Computed values

formula  symmetry  system  method  ΔE_sub [eV]
L12 AuCu3  Pm-3m  Pd substituting for Au, 1 in 8  PET-OMat-S (machine-learned potential)  -0.3